1. Ruddlesden-Popper form of Sr<sub>2</sub>ZrO<sub>4</sub>, cell relaxed at zero pressure: DFT-PBEsol (remark: not checked against measurements) energy relative to 1 perovskite SrZrO3 + 1 rock-salt SrO 83.4 meV per formula unit